First-principles data

According to HSE, interstitial H at the TiN(001)/InP(001) interface (incorporated dose: 1.43x10^14 at/cm2) (remark: the Fermi level reaches a band edge; a coarse k-mesh; an idealized interface; the same calculation in r2SCAN failed its lab check on Si and Ge) has a ΔΦ$_{Bn}$ (doped − undoped) of 0.37 eV.
At the r²SCAN level, type-B NiSi$_2$ contact on Si(111), NiSi$_2$(111)∥Si(111), with Al dopant atoms on interfacial Si sites (incorporated dose: 1.95x10^14 at/cm2) (remark: the Fermi level reaches a band edge; an idealized interface; this method failed its lab check) shows a ΔΦ$_{Bn}$ (doped − undoped) of 0.05 eV.
According to HSE, interstitial Cl at the MoSi$_2$(001)/Si(110) interface (incorporated dose: 1.59x10^14 at/cm2) (remark: another sort of site lies lower; a lone dopant may differ; an idealized interface; the same calculation in r2SCAN failed its lab check) has a ΔΦ$_{Bn}$ (doped − undoped) of -0.24 eV.
At the r²SCAN level, As-for-Si substitution at the Al/Si interface, Al(001) on Si(001) (incorporated dose: 0.42x10^14 at/cm2) (remark: an idealized interface; this method failed its lab check) shows a ΔΦ$_{Bn}$ (doped − undoped) of -0.02 eV.
At the HSE level, NiSi(001) contact to Si(001) with indium substituted for silicon at the interface (incorporated dose: 1.12x10^14 at/cm2) (remark: an idealized interface; the same calculation in r2SCAN failed its lab check) shows a ΔΦ$_{Bn}$ (doped − undoped) of -0.04 eV.
According to HSE, MoSi$_2$(001)/Si(110) contact with As dopant atoms on interfacial Si sites (incorporated dose: 1.59x10^14 at/cm2) (remark: a nearly equal site gives another shift; an idealized interface; the same calculation in r2SCAN failed its lab check) has a ΔΦ$_{Bn}$ (doped − undoped) of -0.38 eV.
At the r²SCAN level, Ti_Co at the 7-fold CoSi$_2$(001)/Si(001) interface (incorporated dose: 0.84x10^14 at/cm2) (remark: another sort of site lies lower; an idealized interface; this method failed its lab check) shows a ΔΦ$_{Bn}$ (doped − undoped) of -0.01 eV.
According to HSE, hydrogen interstitial at the CoSi$_2$(110)/Si(110) interface (incorporated dose: 1.59x10^14 at/cm2) (remark: an idealized interface; the same calculation in r2SCAN failed its lab check) has a ΔΦ$_{Bn}$ (doped − undoped) of 0.11 eV.
At the r²SCAN level, Pt_Ti at the TiN(111)/4H-SiC(0001) interface (incorporated dose: 0.76x10^14 at/cm2) (remark: an idealized interface; this method failed its lab check on Si and Ge) shows a ΔΦ$_{Bn}$ (doped − undoped) of -0.09 eV.
According to r²SCAN, Al impurity on a mixed (Ge,Si) site at the interface between NiSi$_{0.5}$Ge$_{0.5}$(010) and Si$_{0.5}$Ge$_{0.5}$(001) (incorporated dose: 1.62x10^14 at/cm2) (remark: the Fermi level reaches a band edge; an idealized interface; this method failed its lab check) has a ΔΦ$_{Bn}$ (doped − undoped) of 0.02 eV.
At the r²SCAN level, NiSi(100)/Si(111) contact with Bi dopant atoms on interfacial Si sites (incorporated dose: 0.65x10^14 at/cm2) (remark: an idealized interface; this method failed its lab check) shows a ΔΦ$_{Bn}$ (doped − undoped) of -0.01 eV.
At the r²SCAN level, Sb_(Ge,Si) at the C49-TiSi$_2$(010)/Si$_{0.5}$Ge$_{0.5}$(001) interface (incorporated dose: 1.62x10^14 at/cm2) (remark: a lone dopant may differ; an idealized interface; this method failed its lab check) shows a ΔΦ$_{Bn}$ (doped − undoped) of 0.08 eV.
At the r²SCAN level, NiSi(001) contact to Si(001) with antimony substituted for silicon at the interface (incorporated dose: 0.56x10^14 at/cm2) (remark: an idealized interface; this method failed its lab check) shows a ΔΦ$_{Bn}$ (doped − undoped) of -0.09 eV.
At the r²SCAN level, TiN(001) film on InP(001) substrate, Be on the In site at the interface (incorporated dose: 1.43x10^14 at/cm2) (remark: the Fermi level reaches a band edge; an idealized interface; this method failed its lab check on Si and Ge) shows a ΔΦ$_{Bn}$ (doped − undoped) of 1.02 eV.
At the r²SCAN level, P_Si at the Mo(110)/4H-SiC(0001) interface (incorporated dose: 1.22x10^14 at/cm2) (remark: a lone dopant may differ; an idealized interface; this method failed its lab check on Si and Ge) shows a ΔΦ$_{Bn}$ (doped − undoped) of -0.09 eV.
At the r²SCAN level, As in place of Si at the interface of TiSi(010) on Si(110) (1.59×10¹⁴ per cm²) (remark: an idealized interface; this method failed its lab check) shows a ΔΦ$_{Bn}$ (doped − undoped) of 0.02 eV.
At the r²SCAN level, IrSi(001)/Si(111) contact with B dopant atoms on interfacial Si sites (incorporated dose: 1.3x10^14 at/cm2) (remark: another sort of site lies lower; the Fermi level reaches a band edge; an idealized interface; this method failed its lab check) shows a ΔΦ$_{Bn}$ (doped − undoped) of 0.17 eV.
At the r²SCAN level, platinum contact on GaN, Pt(311)/GaN(10$\bar{1}$0), with sulfur on the nitrogen site at the interface (incorporated dose: 2.02x10^14 at/cm2) (remark: a lone dopant may differ; an idealized interface; this method failed its lab check on Si and Ge) shows a ΔΦ$_{Bn}$ (doped − undoped) of -0.52 eV.
At the HSE level, As in place of Si at the interface of NiSi(001) on Si(001) (1.12×10¹⁴ per cm²) (remark: an idealized interface; the same calculation in r2SCAN failed its lab check) shows a ΔΦ$_{Bn}$ (doped − undoped) of -0.15 eV.
According to r²SCAN, Ti$_5$Si$_3$(0001)/Si(111) contact with Te dopant atoms on interfacial Si sites (incorporated dose: 0.65x10^14 at/cm2) (remark: another sort of site lies lower; an idealized interface; this method failed its lab check) has a ΔΦ$_{Bn}$ (doped − undoped) of -0.08 eV.
According to HSE, NiSi$_2$(110) contact to Si(110) with nitrogen substituted for silicon at the interface (incorporated dose: 1.59x10^14 at/cm2) (remark: another sort of site lies lower; a coarse k-mesh; a lone dopant may differ; an idealized interface; the same calculation in r2SCAN failed its lab check) has a ΔΦ$_{Bn}$ (doped − undoped) of 0.19 eV.
According to r²SCAN, Pt_Ti substitutional defect at the C54 TiSi$_2$(311)/Si(111) interface (incorporated dose: 1.3x10^14 at/cm2) (remark: another sort of site lies lower; an idealized interface; this method failed its lab check) has a ΔΦ$_{Bn}$ (doped − undoped) of 0.03 eV.
According to HSE, WSi$_2$(110)/Si(001) contact with B dopant atoms on interfacial Si sites (incorporated dose: 1.12x10^14 at/cm2) (remark: an idealized interface; the same calculation in r2SCAN failed its lab check) has a ΔΦ$_{Bn}$ (doped − undoped) of -0.07 eV.
According to HSE, B in place of Si at the interface of TiC(111) on 4H-SiC(0001) (3.05×10¹⁴ per cm²) (remark: a lone dopant may differ; an idealized interface; the same calculation in r2SCAN failed its lab check on Si and Ge) has a ΔΦ$_{Bn}$ (doped − undoped) of -0.17 eV.
According to HSE, Ga impurity on the Si site at the interface between C54-phase TiSi$_2$(311) and Si(111) (incorporated dose: 1.3x10^14 at/cm2) (remark: an idealized interface; the same calculation in r2SCAN failed its lab check) has a ΔΦ$_{Bn}$ (doped − undoped) of 0.19 eV.
According to r²SCAN, platinum contact on GaN, Pt(311)/GaN(10$\bar{1}$0), with tellurium on the nitrogen site at the interface (incorporated dose: 0.67x10^14 at/cm2) (remark: an idealized interface; this method failed its lab check on Si and Ge) has a ΔΦ$_{Bn}$ (doped − undoped) of -0.12 eV.
According to HSE, Y$_3$Ge$_5$(0001)/Ge(111) contact with Ga dopant atoms on interfacial Ge sites (incorporated dose: 1.2x10^14 at/cm2) (remark: a coarse k-mesh; an idealized interface; the same calculation in r2SCAN failed its lab check) has a ΔΦ$_{Bn}$ (doped − undoped) of 0.18 eV.
According to HSE, H as an interstitial at the interface of TiSi(001) on Si(111) (1.95×10¹⁴ per cm²) (remark: an idealized interface; the same calculation in r2SCAN failed its lab check) has a ΔΦ$_{Bn}$ (doped − undoped) of -0.03 eV.
At the HSE level, type-B CoSi$_2$ contact on Si(111), CoSi$_2$(111)∥Si(111), with Sn dopant atoms on interfacial Si sites (incorporated dose: 1.95x10^14 at/cm2) (remark: an idealized interface; the same calculation in r2SCAN failed its lab check) shows a ΔΦ$_{Bn}$ (doped − undoped) of -0.09 eV.
According to r²SCAN, tellurium replacing nitrogen at the TiN(111)-on-GaN(10$\bar{1}$0) interface (incorporated dose: 3.03x10^14 at/cm2) (remark: includes band bending; a lone dopant may differ; an idealized interface; this method failed its lab check on Si and Ge) has a ΔΦ$_{Bn}$ (doped − undoped) of -0.40 eV.
According to HSE, Si→Bi substitution at the CoSi$_2$(001)/Si(001) interface (7-fold coordination model) (incorporated dose: 1.69x10^14 at/cm2) (remark: an idealized interface; the same calculation in r2SCAN failed its lab check) has a ΔΦ$_{Bn}$ (doped − undoped) of -0.49 eV.
At the HSE level, WSi$_2$(110)/Si(111) contact with As dopant atoms on interfacial Si sites (incorporated dose: 1.95x10^14 at/cm2) (remark: an idealized interface; the same calculation in r2SCAN failed its lab check) shows a ΔΦ$_{Bn}$ (doped − undoped) of -0.33 eV.